DFT results

compound	symmetry	functional	calculated band gap [eV]	expt.
NiMnSeS₃	No. 8	DFT-HSE06	0.00	-
Ba2CdPBi	Cmc21	LC-ωPBE	5.08	-
CsHBr₂	No. 140	DFT-HSE06	5.66	-
cubic Laves phase Rh₂Pu	-	DFT-HSE06	0.00	band gap = 0 eV (MgCu2 type, a metal, no gap)